When a (001) film of HfO2 (about 8 Å thick) is calculated with HSE06, the electron affinity is 2.5 eV. We ran r2SCAN on W substituting for Ti in C49 TiSi2 (Cmcm) (25% W) and found that its density of states within about 0.4 eV of the Fermi level is 0.367 states/eV per atom. We ran PBE on substitutional Al on the Si site (site 3 of 3) in C<sub>3</sub>Ge<sub>2</sub>Si<sub>5</sub> (No. 5) (20% Al) and found that its calculated gap between filled and empty levels is 0.000 eV. We ran PBEsol on the (100) surface plane of KLaO<sub>6</sub>Ti<sub>2</sub> (No. 121) (8.2 Å film) and found that its ionization energy is 6.1 eV. When substitutional In on the Sn site in cubic K<sub>2</sub>O<sub>3</sub>Sn<sub>2</sub> (1 in 8) is calculated with LDA (remark: doubtful: it includes the strain energy of another functional's geometry), the substitution energy is 0.8 eV. We ran PET-OMat-S (machine-learned potential) on BaZrPI (R3m) and found that its shear modulus (Hill average) is 20.70 GPa, its Young's modulus (Hill average) is 53.18 GPa, its elastic constant C11 is 75.44 GPa, its elastic constant C12 is 21.30 GPa, its elastic constant C13 is 28.82 GPa and its elastic constant C33 is 61.56 GPa. When the (11-20) surface plane of Al<sub>2</sub>GaIn<sub>2</sub>P<sub>5</sub> (No. 160) (4.0 Å film) is calculated with HSE06+D3(BJ), the electron affinity is 3.4 eV. We ran PBEsol on the (010) surface plane of PtRu<sub>5</sub> (No. 59) (19.3 Å film) and found that its surface energy is 3.3 J/m2. We ran PBE on the neutral O vacancy (next to 1 Ge) in GeO<sub>8</sub>SiZr<sub>2</sub> (No. 82) (24-atom cell) and found that its calculated widest gap near the Fermi level is 2.842 eV and its calculated gap between filled and empty levels is 2.842 eV. When the (10-10) surface plane of wurtzite indium monophosphide (No. 186) (3.6 Å film) is calculated with HSE06@PBE, the electron affinity is 3.1 eV. In the lab, InP (F-43m) shows an electron affinity of 4.4 eV (approximate value). We ran PET-MAD-S 1.6 (machine-learned potential) on the neutral S vacancy (5-fold site) in covellite cupric sulfide (No. 194) (36-atom cell, S-rich) and found that its defect formation energy is 2.8 eV. When GeO<sub>7</sub>Sc<sub>2</sub>Si (No. 8) is calculated with r2SCAN, the shear modulus (Hill average) is 65.66 GPa, the Young's modulus (Hill average) is 172.9 GPa, the Poisson's ratio (Hill average) is 0.317, the longitudinal speed of sound in a polycrystal is 8.013 km/s, the transverse speed of sound in a polycrystal is 4.148 km/s and the elastic Debye temperature is 604.3 K. When the (110) surface plane of B3 magnesium selenide (12.6 Å film) is calculated with r2SCAN, the ionization energy is 6.5 eV. We ran PBE on the (11-20) surface plane of CuOTeY (No. 156) (6.0 Å film) and found that its ionization energy is 4.2 eV. When substitutional Sb on the Ge site in a sheet of GeSe (germanium(II) selenide) (1 in 16) is calculated with MACE-MPA-0 (machine-learned potential) (remark: doubtful: it relaxed to a cell whose proportions differ from the given one's by over 8%), the substitution energy is 0.3 eV. We ran Stillinger-Weber (force field) on the (010) surface plane of S<sub>2</sub>SeTeZn<sub>4</sub> (No. 8) (10.1 Å film) and found that its surface energy is 0.9 J/m2.